Simulation summary

We ran r2SCAN meta-GGA on a Ga atom (with a share of the trapped electrons; neighbours O at 1.89, 1.91 and 1.95 Å; nearest metal Ga at 2.57 Å; 1.49 Å from the defect) at an O vacancy (charge 0; the missing O was bonded to 1 In and 2 Ga; nearest metals Ga at 1.5 Å, Ga at 1.7 Å, In at 2.4 Å, In at 3.2 Å and Ga at 3.6 Å) in InGaZnO4 quenched into the amorphous state at 3 K ps⁻¹ (remark: a learned potential made the glass) and found that its gain ΔNs in sphere-integrated s-state occupation, referenced to the same atom in the defect-free system is 0.09.

We ran r2SCAN meta-GGA on a Ga atom (with a share of the trapped electrons; neighbours O at 1.80, 1.81 and 1.83 Å; nearest metal Zn at 3.08 Å; 2.48 Å from the defect) at an O vacancy (charge 0; the missing O was bonded to 1 Ga and 3 Zn; nearest metals Zn at 1.4 Å, Zn at 1.6 Å, Zn at 2.0 Å, Ga at 2.5 Å and Zn at 2.9 Å) in amorphous In-Ga-Zn oxide (In:Ga:Zn = 1:3:6) (remark: a learned potential made the glass) and found that its gain ΔNs in sphere-integrated s-state occupation, referenced to the same atom in the defect-free system is 0.06.

When an In atom (with a share of the trapped electrons; neighbours O at 2.01, 2.15, 2.17 and 2.36 Å; nearest metal Ga at 2.63 Å; 1.63 Å from the defect) at an O vacancy holding one H (charge -1; as H on metal; the missing O was bonded to 2 In and 2 Zn; nearest metals Ga at 1.6 Å, In at 1.6 Å, Zn at 2.1 Å, Ga at 3.2 Å and Zn at 3.4 Å) in amorphous multicomponent oxide with In, Ga and Zn cations in a mole ratio of 3:1:1 is calculated with r2SCAN meta-GGA (remark: a learned potential made the glass; it may ionize in a larger cell; metals trap two of the electrons, and in HSE06 such forms are almost never as stable as charge +1), the gain ΔNs in sphere-integrated s-state occupation, referenced to the same atom in the defect-free system is 0.09.

When an In atom (with a share of the trapped electrons; neighbours O at 2.12, 2.12 and 2.20 Å; nearest metal In at 2.79 Å; 2.3 Å from the defect) at an O vacancy holding one H (charge -1; as H on metal; the missing O was bonded to 2 In and 2 Zn; nearest metals Zn at 2.0 Å, Zn at 2.1 Å, In at 2.1 Å, In at 2.3 Å and In at 3.7 Å) in amorphous multicomponent oxide with In, Ga and Zn cations in a mole ratio of 5:1:6 is calculated with r2SCAN meta-GGA (remark: a learned potential made the glass; metals trap two of the electrons, and in HSE06 such forms are almost never as stable as charge +1; includes a lasting rearrangement of the glass), the gain ΔNs in sphere-integrated s-state occupation, referenced to the same atom in the defect-free system is 0.11.

We ran r2SCAN meta-GGA on a Zn atom (with a share of the trapped electrons; neighbours O at 1.88, 1.99 and 2.09 Å; nearest metal Zn at 2.49 Å; 1.83 Å from the defect) at an O vacancy (charge 0; the missing O was bonded to 1 Ga and 3 Zn; nearest metals Zn at 1.3 Å, Zn at 1.6 Å, Zn at 1.8 Å, Ga at 2.3 Å and Zn at 3.3 Å) in non-crystalline Ga-Zn oxide of metal composition Ga:Zn = 1:5 (remark: a learned potential made the glass) and found that its gain ΔNs in sphere-integrated s-state occupation, referenced to the same atom in the defect-free system is 0.07.

We ran r2SCAN meta-GGA on a Ga atom (with a share of the trapped electrons; neighbours O at 1.89, 1.90 and 1.99 Å; nearest metal Ga at 2.45 Å; 3.46 Å from the defect) at interstitial H (charge -1; as a hydroxyl; nearest metals Ga at 2.4 Å, Zn at 2.7 Å, Ga at 2.9 Å, In at 3.1 Å and In at 3.2 Å) in amorphous multicomponent oxide with In, Ga and Zn cations in a mole ratio of 1:3:2 (remark: a learned potential made the glass; metals trap two of the electrons, and in HSE06 such forms are almost never as stable as charge +1; includes a lasting rearrangement of the glass) and found that its gain ΔNs in sphere-integrated s-state occupation, referenced to the same atom in the defect-free system is 0.18.

When a Ga atom (with a share of the trapped electrons; neighbours O at 1.87, 2.00, 2.02 and 2.16 Å; nearest metal Ga at 2.40 Å; 3.44 Å from the defect) at interstitial H (charge -1; as a hydroxyl; nearest metals Ga at 2.5 Å, Ga at 2.5 Å, Ga at 2.6 Å, Ga at 2.7 Å and Ga at 2.7 Å) in amorphous Ga2O3 is calculated with r2SCAN meta-GGA (remark: a learned potential made the glass; metals trap two of the electrons, and in HSE06 such forms are almost never as stable as charge +1; includes a lasting rearrangement of the glass), the gain ΔNs in sphere-integrated s-state occupation, referenced to the same atom in the defect-free system is 0.11.

When a Zn atom (with a share of the trapped electrons; neighbours O at 1.88, 2.04 and 2.25 Å; nearest metal In at 2.86 Å; 1.59 Å from the defect) at an O vacancy (charge 0; the missing O was bonded to 2 In and 2 Zn; nearest metals Zn at 1.6 Å, In at 1.9 Å, In at 2.2 Å, Zn at 2.4 Å and In at 3.5 Å) in amorphous In-Ga-Zn oxide (In:Ga:Zn = 2:1:1) is calculated with r2SCAN meta-GGA (remark: a learned potential made the glass), the gain ΔNs in sphere-integrated s-state occupation, referenced to the same atom in the defect-free system is 0.07.

When an In atom (with a share of the trapped electrons; neighbours O at 2.15 and 2.26 Å; nearest metal Ga at 2.87 Å; 3.63 Å from the defect) at an O vacancy holding one H (charge -1; as H on metal; the missing O was bonded to 3 In; nearest metals In at 1.6 Å, In at 2.1 Å, Ga at 3.1 Å, In at 3.5 Å and In at 3.6 Å) in non-crystalline In-Ga oxide of metal composition In:Ga = 1:1 is calculated with r2SCAN meta-GGA (remark: a learned potential made the glass; it may ionize in a larger cell; metals trap two of the electrons, and in HSE06 such forms are almost never as stable as charge +1), the gain ΔNs in sphere-integrated s-state occupation, referenced to the same atom in the defect-free system is 0.40.

When an In atom (with a share of the trapped electrons; neighbours O at 2.15, 2.27, 2.36 and 2.39 Å; nearest metal Zn at 2.91 Å; 2.65 Å from the defect) at interstitial H (charge -1; as a hydroxyl; nearest metals Zn at 2.3 Å, Zn at 2.5 Å, In at 2.6 Å, In at 2.6 Å and In at 2.9 Å) in amorphous multicomponent oxide with In, Ga and Zn cations in a mole ratio of 3:1:2 is calculated with r2SCAN meta-GGA (remark: a learned potential made the glass; it may ionize in a larger cell; metals trap two of the electrons, and in HSE06 such forms are almost never as stable as charge +1), the gain ΔNs in sphere-integrated s-state occupation, referenced to the same atom in the defect-free system is 0.17.

We ran r2SCAN meta-GGA on a Ga atom (with a share of the trapped electrons; neighbours O at 1.88, 1.93 and 1.94 Å; nearest metal Zn at 2.46 Å; 3.49 Å from the defect) at interstitial H (charge -1; as a hydroxyl; nearest metals In at 2.3 Å, In at 2.5 Å, Zn at 2.5 Å, In at 2.6 Å and In at 2.8 Å) in amorphous multicomponent oxide with In, Ga and Zn cations in a mole ratio of 4:2:3 (remark: a learned potential made the glass; metals trap two of the electrons, and in HSE06 such forms are almost never as stable as charge +1) and found that its gain ΔNs in sphere-integrated s-state occupation, referenced to the same atom in the defect-free system is 0.12.

When an In atom (with a share of the trapped electrons; neighbours O at 2.13, 2.14 and 2.19 Å; nearest metal In at 3.00 Å; 2.39 Å from the defect) at interstitial H (charge -1; as a hydroxyl; nearest metals In at 2.4 Å, In at 2.5 Å, In at 2.6 Å, In at 2.7 Å and In at 2.9 Å) in amorphous In-Ga-Zn oxide (In:Ga:Zn = 10:1:1) is calculated with r2SCAN meta-GGA (remark: a learned potential made the glass; the structure isn't a minimum in HSE06; it may ionize in a larger cell; metals trap two of the electrons, and in HSE06 such forms are almost never as stable as charge +1; includes a lasting rearrangement of the glass), the gain ΔNs in sphere-integrated s-state occupation, referenced to the same atom in the defect-free system is 0.22.

We ran r2SCAN meta-GGA on an In atom (with a share of the trapped electrons; neighbours O at 2.10, 2.33, 2.44 and 2.46 Å; nearest metal Zn at 2.66 Å; 3.22 Å from the defect) at interstitial H (charge -1; as a hydroxyl; nearest metals In at 2.5 Å, Zn at 2.5 Å, In at 2.9 Å, Zn at 3.0 Å and In at 3.2 Å) in amorphous multicomponent oxide with In, Ga and Zn cations in a mole ratio of 2:2:1 (remark: a learned potential made the glass; metals trap two of the electrons, and in HSE06 such forms are almost never as stable as charge +1; includes a lasting rearrangement of the glass) and found that its gain ΔNs in sphere-integrated s-state occupation, referenced to the same atom in the defect-free system is 0.18.

We ran r2SCAN meta-GGA on a Ga atom (with a share of the trapped electrons; neighbours O at 1.86, 1.92 and 1.96 Å; nearest metal Zn at 2.57 Å; 1.54 Å from the defect) at an O vacancy (charge 0; the missing O was bonded to 1 Ga and 2 Zn; nearest metals Ga at 1.5 Å, Zn at 1.6 Å, Zn at 2.0 Å, Zn at 3.5 Å and Zn at 3.6 Å) in amorphous In-Ga-Zn oxide (In:Ga:Zn = 1:1:2) (remark: a learned potential made the glass) and found that its gain ΔNs in sphere-integrated s-state occupation, referenced to the same atom in the defect-free system is 0.09.

We ran r2SCAN meta-GGA on a Zn atom (with a share of the trapped electrons; neighbours O at 1.90, 1.94 and 1.97 Å; nearest metal Zn at 3.04 Å; 2.55 Å from the defect) at an O vacancy (charge 0; the missing O was bonded to 3 In and 1 Zn; nearest metals In at 2.0 Å, In at 2.4 Å, Zn at 2.6 Å, In at 2.8 Å and Zn at 3.4 Å) in non-crystalline In-Zn oxide of metal composition In:Zn = 1:1 (remark: a learned potential made the glass) and found that its gain ΔNs in sphere-integrated s-state occupation, referenced to the same atom in the defect-free system is 0.05.

We ran r2SCAN meta-GGA on a Ga atom (with a share of the trapped electrons; neighbours O at 1.88, 1.90 and 1.99 Å; nearest metal Ga at 2.40 Å; 3.27 Å from the defect) at an O vacancy holding one H (charge -1; as H on metal; the missing O was bonded to 3 Ga; nearest metals Ga at 1.9 Å, Ga at 1.9 Å, Ga at 2.3 Å, Zn at 3.2 Å and Ga at 3.3 Å) in non-crystalline Ga-Zn oxide of metal composition Ga:Zn = 2:1 (remark: a learned potential made the glass; metals trap two of the electrons, and in HSE06 such forms are almost never as stable as charge +1) and found that its gain ΔNs in sphere-integrated s-state occupation, referenced to the same atom in the defect-free system is 0.12.